1. Ba₂In₆Sn [P-3m1]: DFT-r2SCAN V_zz(Ba) 0.48 ×10²¹ V/m², quadrupole asymmetry parameter for barium 0.00, abs(C_Q) for Ba 2.74 MHz, highest ν_NQR(Ba) 1.37 MHz, V_zz(In) 9.00 ×10²¹ V/m², quadrupole asymmetry parameter for indium 0.68
2. DyRhGe₂ [Immm]: DFT-r2SCAN bulk modulus K 124 GPa